Calculated properties

Mg15BeO16 [R3m]
functional: r²SCAN0
average volume per atom: 9 Å3/atom

Au2Hf3Zr4N6 (0001) surface [R-3m], slab: large
functional: RPBE
RPBE-calculated fluorine adsorption energy ΔE_F*: 0.33 eV

rhombohedral antimony telluride [R-3m]
functional: r²SCAN+rVV10
average surface energy of the equilibrium crystal shape: 0.28 J m⁻²
largest {hkl} Wulff area fraction: 40 %
flatness of the crystal's equilibrium form: 2.09
elongation of the crystal's equilibrium form: 1
sphericity of the Wulff shape: 0.87
5 nm particle formation energy: -0.054 eV per atom

LuOs2SiC [Cmcm]
functional: r2SCAN
E_form: -0.5 eV per atom

ScPt5 [Cmmm]
functional: r2SCAN
B_0: 231 GPa

ZnAl4 (0001) surface [R-3m], a different cut
functional: r2SCAN
electron work function: 4.0 eV

InGaP2 [Pmc2_1]
functional: HSE06
E_form: -0.4 eV per atom

Ca3Fe2Hf2SiO12 [I4_1/acd]
functional: r²SCAN+U
E_form: -3.2 eV per atom

IrPtZnAl [F-43m]
functional: r2SCAN
average volume per atom: 14 Å3/atom

MnFe3Ga [P21/m], (112) surface
functional: r2SCAN
electron work function: 4.5 eV

CsTi28B32O8N8 [R-3m]
functional: r²SCAN+rVV10
elongation of the crystal's equilibrium form: 1
flatness of the crystal's equilibrium form: 8.44
largest {hkl} Wulff area fraction: 80 %
average surface energy of the equilibrium crystal shape: 0.76 J m⁻²
sphericity of the Wulff shape: 0.47

Zr3MoSi4O16 [Pmm2]
functional: r2SCAN
density: 4.71 g/cm3
energy relative to the most stable decomposition products: 78 meV per atom
cohesive energy: 6.75 eV per atom

Cd5Al4S11 [C2], P on S's site
functional: the study of a defect (r²SCAN+rVV10, along one configuration coordinate)
width of the acceptor-related luminescence band at room temperature: 0.44 eV
HR factor of the defect: 24.1

U2Nb3Al2Si2 [Pnma]
functional: r2SCAN
remark: the magnetic order is undecided
maximum local magnetic moment: 2.03 Bohr magnetons
saturation magnetization: 0.00 T
magnitude of the spin polarization at the Fermi level: 0.00 %
energy advantage of parallel spin alignment over the best alternative arrangement: -13 meV per magnetic atom

Ti2Si [Immm]
functional: r2SCAN
B_0: 144 GPa

RbFe6Co14Ga10 [P-4m2]
functional: r2SCAN
average surface energy of the equilibrium crystal shape: 0.64 J m⁻²
largest {hkl} Wulff area fraction: 75 %
flatness of the crystal's equilibrium form: 5.55
elongation of the crystal's equilibrium form: 1
sphericity of the Wulff shape: 0.58
5 nm particle formation energy: -0.077 eV per atom

HfMo [Pm-3m]
functional: r2SCAN
density: 12.56 g/cm3
energy relative to the most stable decomposition products: 187 meV per atom
cohesive energy: 5.93 eV per atom
total density of states (TDOS) at E_F: 1.83 per eV per atom

LaRuRhH2 [C2/c]
functional: r2SCAN
density: 8.89 g/cm3
energy relative to the most stable decomposition products: 179 meV per atom
cohesive energy: 4.44 eV per atom
total density of states (TDOS) at E_F: 0.37 per eV per atom

Ge4Se9 [Pca21]
functional: the study of doping limits (r²SCAN+rVV10, against HSE06's band edges)
depth of the n-type pinning level below the bottom of the conduction band: 0.11 eV
lowest Fermi level attainable by p-type doping, referenced to the VBM: 0.07 eV

NiCu3Al4 [Im-3m]
functional: r2SCAN
B_0: 149 GPa

CsRb3InHf2ZrSbO12 [P1]
functional: r2SCAN
average volume per atom: 17 Å3/atom

Ta7Nb12N20 [P-6m2]
functional: r2SCAN
density: 10.51 g/cm3
energy relative to the most stable decomposition products: 66 meV per atom
cohesive energy: 7.14 eV per atom
total density of states (TDOS) at E_F: 0.15 per eV per atom

TiGe7Si8S32 [P-4]
functional: r²SCANh
calculated band gap: 2.8 eV

Sc3C2Br [P-3m1]
functional: r2SCAN
density: 4.18 g/cm3
energy relative to the most stable decomposition products: -57 meV per atom
cohesive energy: 5.83 eV per atom